formula & case & functional & remark & log₁₀ K$_{bind}$ (25 °C) \\
\hline
aqueous-phase ligand exchange equilibrium [Fe(C$_{2}$H$_{7}$NO)(H$_{2}$O)$_{5}$]³⁺ + C$_{2}$H$_{7}$NO ⇄ [Fe(C$_{2}$H$_{8}$NO)$_{2}$(OH)$_{2}$(H$_{2}$O)$_{2}$]³⁺ + H$_{2}$O & ligand, in any protonation state: ethanolamine & ωB97M-V/C-PCM//B3LYP-D4 with no outer waters & the same calculation in ωB97M-V/SMD missed its lab check & 13.1 \\
aqueous equilibrium [Ni(H2O)6]²⁺ + P2O7⁴⁻ ⇌ [Ni(P2O7)(H2O)4]²⁻ + 2 H2O & ligand, in any protonation state: pyrophosphate & r2SCAN-D4/SMD//B3LYP-D4 with 12 explicit outer waters & the same calculation in ωB97M-V/SMD missed its lab check; the method's mean absolute error on like measurements is 1.9 log units & 14.3 \\
reaction of [Pt(H$_{2}$O)$_{4}$]²⁺ with C$_{2}$H$_{3}$O$_{2}$⁻ in water to give [Pt(C$_{2}$H$_{3}$O$_{2}$)(H$_{2}$O)$_{3}$]⁺ and H$_{2}$O & ligand, in any protonation state: acetate & PBE0-D3(BJ)/SMD//B3LYP-D4 with 12 explicit outer waters & the same calculation in ωB97M-V/SMD missed its lab check; the method's mean absolute error on like measurements is 2.2 log units & 5.5 \\
reaction [Cr(HO$_{2}$)$_{2}$(H$_{2}$O)$_{4}$]⁺ + HO$_{2}$⁻ ⇌ [Cr(HO$_{2}$)$_{3}$(H$_{2}$O)$_{3}$] + H$_{2}$O in water & ligand, in any protonation state: peroxide & PBE0-D3(BJ)/SMD//B3LYP-D4 with 12 explicit outer waters & the same calculation in ωB97M-V/SMD missed its lab check; the method's mean absolute error on like measurements is 2.2 log units & 3.8 \\
aqueous-phase ligand exchange equilibrium [Ru(NH$_{3}$)$_{2}$(H$_{2}$O)$_{4}$]³⁺ + NH$_{3}$ ⇄ [Ru(NH$_{3}$)$_{3}$(H$_{2}$O)$_{3}$]³⁺ + H$_{2}$O & - & PBE0-D3(BJ)/SMD//B3LYP-D4 with 12 explicit outer waters & the same calculation in ωB97M-V/SMD missed its lab check; the method's mean absolute error on like measurements is 2.2 log units & 5.3 \\
the aqueous equilibrium [In(H2O)6]³⁺ + C6H12NO4⁻ ⇌ [In(C6H12NO4)(H2O)3]²⁺ + 3 H2O & ligand, in any protonation state: bicinate & PBE0-D3(BJ)/SMD//B3LYP-D4 with 12 explicit outer waters & the same calculation in ωB97M-V/SMD missed its lab check; the method's mean absolute error on like measurements is 2.2 log units & 10.4 \\
the aqueous equilibrium [Cu(H2O)6]²⁺ + C2H3N3 ⇌ [Cu(C2H3N3)(H2O)5]²⁺ + H2O & ligand, in any protonation state: 1,2,4-triazole & r2SCAN-D4/SMD//B3LYP-D4 with 12 explicit outer waters & the same calculation in ωB97M-V/SMD missed its lab check; the method's mean absolute error on like measurements is 1.9 log units & 3.4 \\
aqueous-phase ligand exchange equilibrium [In(H$_{2}$O)$_{6}$]³⁺ + C$_{2}$H$_{3}$N$_{3}$ ⇄ [In(C$_{2}$H$_{3}$N$_{3}$)(H$_{2}$O)$_{5}$]³⁺ + H$_{2}$O & ligand, in any protonation state: 1,2,3-triazole & DLPNO-CCSD(T)/CBS//B3LYP-D4 plus ωB97M-V/SMD solvation with no outer waters & the same calculation in ωB97M-V/SMD missed its lab check; the method's mean absolute error on like measurements is 9.5 log units & 2.3 \\